Calculated properties

V_O with added H near the a-Al2O3/a-InGa3Zn2O8 interface (at a depth of 1.2 Å in amorphous Al2O3 from interface 1) was studied in DFT (r2SCAN) (remark: one site in one model; a nearby site is lower; a lower state of another sort isn't counted; includes a wider rearrangement of the stack; a lower structure may be missing; the passivant doesn't stay bonded at the defect; its depth differs with its charge; not checked against measurements), where its energy of reaction for passivation, atoms referenced to H2 molecules, Fermi energy at midgap of a-InGa3Zn2O8 (negative = exothermic) equals -1.40 eV.

Within DFT (r2SCAN), N on O's site with added H near the interface of amorphous SiO2 on amorphous InGaZnO4 (model 2) (at a depth of 1.8 Å in amorphous SiO2 from interface 1) (remark: one site in one model; not checked against measurements) is found to have an energy of reaction for passivation, atoms referenced to H2 molecules, Fermi energy at midgap of a-InGaZnO4 (negative = exothermic) of -2.66 eV.

O vacancy with 2 added H atoms near the amorphous HfO2/amorphous In3GaZn2O8 interface (at a depth of 0.1 Å in amorphous HfO2 from interface 1) was studied in DFT (r2SCAN) (remark: one site in one model; a lower structure may be missing; the passivant doesn't stay bonded at the defect; a nearby site is lower; a lower state of another sort isn't counted; not checked against measurements), where its energy of reaction for passivation, atoms referenced to H2 molecules, Fermi energy at midgap of a-In3GaZn2O8 (negative = exothermic) equals -1.87 eV.

Within hybrid DFT (HSE06), a Si vacancy with added 2 H near the interface of SiO2 on the polar faces of 4H-SiC (distance from interface 1 3.2 Å, within 4H-SiC, (0001) Si-face in contact with SiO2) (remark: one site in one model; the defect moves or rebonds away from this site; not checked against measurements) is found to have a passivation reaction energy referenced to H2 molecules, with the Fermi level at midgap of 4H-SiC (negative = exothermic) of -3.27 eV.

O vacancy with 2 added H atoms near the amorphous HfO2/amorphous InGaZn4O7 interface (at a depth of 0.2 Å in amorphous HfO2 from interface 1) was studied in DFT (r2SCAN) (remark: one site in one model; the defect moves or rebonds away from this site; a lower structure may be missing; the passivant doesn't stay bonded at the defect; not checked against measurements), where its energy of reaction for passivation, atoms referenced to H2 molecules, Fermi energy at midgap of a-InGaZn4O7 (negative = exothermic) equals -2.64 eV.

a Si dangling bond (backed by three N) with added H near the interface of SiO2 on Si3N4 (model 2) (at a depth of 5.4 Å in amorphous Si3N4 from interface 1) was studied in hybrid DFT (HSE06) (remark: one site in one model; the defect moves or rebonds away from this site; a lower structure may be missing; not checked against measurements), where its energy of reaction for passivation, atoms referenced to H2 molecules, Fermi energy at midgap of a-Si3N4 (negative = exothermic) equals -0.48 eV.

Within DFT (r2SCAN), Hf_Ga with added H near the a-HfO2/a-InGa3Zn2O8 interface (at a depth of 2.8 Å in amorphous InGa3Zn2O8 from interface 1) (remark: one site in one model; includes a wider rearrangement of the stack; not checked against measurements) is found to have an energy of reaction for passivation, atoms referenced to H2 molecules, Fermi energy at midgap of a-InGa3Zn2O8 (negative = exothermic) of -1.89 eV.

a Si vacancy with added 3 H near the interface of HfO2/SiO2 on Si0.75Ge0.25(001) strained to Si (d = 3.1 Å into Si0.75Ge0.25, measured from interface 1 (SiO2 on the upper (001) face of Si0.75Ge0.25)) was studied in hybrid DFT (HSE06) (remark: one site in one model; the defect moves or rebonds away from this site; an unsure charge correction; not checked against measurements), where its defect passivation energy with a reservoir of H2 molecules and a mid-gap Fermi level in Si0.75Ge0.25 (negative for an exothermic reaction) equals 1.52 eV.

V_O with added H near the a-Al2O3/a-In3GaZn2O8 interface (at a depth of 6.7 Å in amorphous In3GaZn2O8 from interface 2) was studied in DFT (r2SCAN) (remark: one site in one model; the defect moves or rebonds away from this site; a lower structure may be missing; the passivant doesn't stay bonded at the defect; includes a wider rearrangement of the stack; not checked against measurements), where its energy of reaction for passivation, atoms referenced to H2 molecules, Fermi energy at midgap of a-In3GaZn2O8 (negative = exothermic) equals -1.04 eV.

Within hybrid DFT (HSE06), a Ga dangling bond (backed by three N) with added H near the interface of SiO2 on the polar faces of GaN (0.7 Å inside GaN from interface 1, SiO2/GaN on the (0001) Ga face) (remark: one site in one model; a lower structure may be missing; the passivant doesn't stay bonded at the defect; the defect moves or rebonds away from this site; its depth differs with its charge; not checked against measurements) is found to have a defect passivation energy with a reservoir of H2 molecules and a mid-gap Fermi level in GaN (negative for an exothermic reaction) of 0.32 eV.

Within HISS, a threefold-coordinated Si defect (bonded to three Si) to which H is added, near the interface of Al2O3 on (001)-oriented Si (0.6 Å from the bottom Al2O3/Si(001) interface (interface 2), on the Si side) (remark: one site in one model; a lower structure may be missing; the same calculation in HSE06 missed its lab check) is found to have a passivation energy relative to H2 molecules (negative if exothermic) with the Fermi level at Si midgap of -1.27 eV.

an As dangling bond (backed by one Al, one Ga and one In) with added H near the interface of Al2O3 on As-terminated In0.5Ga0.5As(001) (0.8 Å into the In0.5Ga0.5As from interface 2, the lower As-terminated (001) face of In0.5Ga0.5As against Al2O3) was studied in HISS (remark: one site in one model; the defect moves or rebonds away from this site; a lower structure may be missing; not checked against measurements), where its defect passivation energy with a reservoir of H2 molecules and a mid-gap Fermi level in In0.5Ga0.5As (negative for an exothermic reaction) equals -0.19 eV.

Within HISS, near-interface W_In after H addition in a stack of amorphous Al2O3 on (001)-oriented bixbyite In2O3 (distance to interface 1: 3.7 Å, bixbyite In2O3 side) (remark: one site in one model; the passivant doesn't stay bonded at the defect; not checked against measurements) is found to have a reaction energy ΔE for passivation with a reservoir of H2 molecules and the Fermi level in the middle of the bixbyite In2O3 band gap (exothermic if ΔE < 0) of -0.80 eV.

V_O with added H near the a-HfO2/a-InGaZnO4 interface (at a depth of 1.0 Å in amorphous InGaZnO4 from interface 1) was studied in hybrid DFT (HSE06) (remark: one site in one model; includes a wider rearrangement of the stack; a lower structure may be missing; the passivant doesn't stay bonded at the defect; not checked against measurements), where its energy of reaction for passivation, atoms referenced to H2 molecules, Fermi energy at midgap of a-InGaZnO4 (negative = exothermic) equals -2.11 eV.

O vacancy with 2 added H atoms near the amorphous Al2O3/amorphous InGaZnO4 interface (at a depth of 0.6 Å in amorphous Al2O3 from interface 1) was studied in hybrid DFT (HSE06) (remark: one site in one model; a lower structure may be missing; the passivant doesn't stay bonded at the defect; not checked against measurements), where its energy of reaction for passivation, atoms referenced to H2 molecules, Fermi energy at midgap of a-InGaZnO4 (negative = exothermic) equals -2.75 eV.

Within hybrid DFT (HSE06), a Ge dangling bond (backed by two Si and one Ge) with added H near the interface of SiO2 on relaxed Si0.75Ge0.25(001) (1.4 Å deep in Si0.75Ge0.25, measured from interface 1) (remark: one site in one model; a lower structure may be missing; this method missed its lab check) is found to have a defect passivation energy with a reservoir of H2 molecules and a mid-gap Fermi level in Si0.75Ge0.25 (negative for an exothermic reaction) of -0.77 eV.

a dangling bond on twofold Si-coordinated N with H added near the Si3N4/Si(001) interface (at a depth of 1.4 Å in amorphous Si3N4 from interface 2) was studied in hybrid DFT (HSE06) (remark: one site in one model; a lower structure may be missing; not checked against measurements), where its passivation energy relative to H2 molecules (negative if exothermic) with the Fermi level at Si midgap equals -1.68 eV.

a Si dangling bond (backed by three O) with added H near the interface of SiO2 on Si(111) (4.8 Å into the amorphous SiO2 from interface 2) was studied in HISS (remark: one site in one model; a lower structure may be missing; the same calculation in HSE06 missed its lab check), where its passivation energy relative to H2 molecules (negative if exothermic) with the Fermi level at Si midgap equals -2.08 eV.

Within HISS, an O vacancy with added H near the interface of La-doped HfO2/SiO2 on Si(001) (0.2 Å into the amorphous HfO2 from interface 2, the first interface of SiO2 with HfO2) (remark: one site in one model; includes a wider rearrangement of the stack; a lower structure may be missing; the passivant doesn't stay bonded at the defect; its depth differs with its charge; not checked against measurements) is found to have a passivation energy relative to H2 molecules (negative if exothermic) with the Fermi level at Si midgap of 0.44 eV.

V_O with added H near the a-HfO2/a-In2O3 interface (at a depth of 1.0 Å in amorphous HfO2 from interface 1) was studied in HISS (remark: one site in one model; a lower structure may be missing; the passivant doesn't stay bonded at the defect; a nearby site is lower; a lower state of another sort isn't counted; its depth differs with its charge; not checked against measurements), where its energy of reaction for passivation, atoms referenced to H2 molecules, Fermi energy at midgap of a-In2O3 (negative = exothermic) equals -2.25 eV.

Within DFT (r2SCAN), the oxygen vacancy with added hydrogen near the interface between HfO2 and (001) silicon (0.3 Å into the amorphous HfO2 from interface 1, the upper (001) face of Si against HfO2) (remark: one site in one model; the defect moves or rebonds away from this site; a nearby site is lower; the passivant doesn't stay bonded at the defect; includes a wider rearrangement of the stack; not checked against measurements) is found to have a passivation energy relative to H2 molecules (negative if exothermic) with the Fermi level at Si midgap of -0.84 eV.